Computed values

## Zn2SnSiN4 (Pmn2_1)
r2SCAN meta-GGA results
unit cell dimension a: 6.348 Å
lattice parameter b: 5.623 Å
lattice parameter c: 5.256 Å

## Cu2In (Fd-3m)
r2SCAN meta-GGA results
unit cell dimension a: 7.056 Å